DFT (r2SCAN) gives the (112) surface of AcNi<sub>2</sub>Sb<sub>2</sub> in P4/nmm, no. 129 (no spin) a surface energy of 0.84 J/m².

DFT (r2SCAN) gives the (010) surface of YPdIn<sub>2</sub> in Cmcm, no. 63 a surface energy of 1.03 J/m².

r2SCAN+U+rVV10 gives the (201) surface of MoSiO<sub>5</sub> in P2<sub>1</sub>2<sub>1</sub>2<sub>1</sub>, no. 19 a surface energy of 0.91 J/m².

r2SCAN+rVV10 predicts that the (110) surface of Ba<sub>2</sub>CuO<sub>3</sub> in Immm, no. 71 has a surface energy of 0.72 J/m².

DFT (r2SCAN) gives the (110) surface of RbCdBr3 in Pnma (remark: perhaps lowered by a distortion) a surface energy of 0.20 J/m².

r2SCAN+rVV10 predicts that the (-112) surface of (C<sub>3</sub>AsN<sub>3</sub>F<sub>8</sub>)<sub>3</sub>(C<sub>3</sub>AsN<sub>3</sub>IF<sub>7</sub>) in P1, no. 1 has a surface energy of 0.12 J/m².

DFT (r2SCAN) gives the (100) surface of SrTa<sub>2</sub>O<sub>6</sub> in P4/m, no. 83 a surface energy of 1.24 J/m².

DFT (r2SCAN) gives the (102) surface of NbMo7 in P4/mmm a surface energy of 3.11 J/m².

DFT (r2SCAN) predicts that the (113) surface of Ti<sub>4</sub>WC<sub>4</sub>N in Cmcm, no. 63 has a surface energy of 3.41 J/m².

DFT (r2SCAN) gives the (0001) surface of HfAl<sub>8</sub>C<sub>7</sub> in R-3m, no. 166 a surface energy of 1.20 J/m².

r2SCAN+rVV10 predicts that the (201) surface of NbIr<sub>2</sub> in P4/mcc, no. 124 (remark: perhaps lowered by a distortion) has a surface energy of 2.41 J/m².

DFT (r2SCAN) gives the (100) surface of RhTa7Nb7ReO40 in P1 (remark: may be polar) a surface energy of 0.81 J/m².

DFT (r2SCAN) gives the (100) surface of Eu<sub>3</sub>GaO in P2<sub>1</sub>/m, no. 11 (remark: perhaps lowered by a distortion) a surface energy of 0.73 J/m².

DFT (r2SCAN) predicts that the (11-22) surface of TaMo3N6 in P63/mcm has a surface energy of 1.85 J/m².

r2SCAN+rVV10 gives the (0001) surface of Y<sub>2</sub>Zr<sub>2</sub>O<sub>6</sub>ClF in R3m, no. 160 a surface energy of 0.26 J/m².

DFT (r2SCAN) gives the (0001) surface of Ti<sub>4</sub>Au<sub>4</sub>N<sub>3</sub> in P-6m2, no. 187 a surface energy of 0.90 J/m².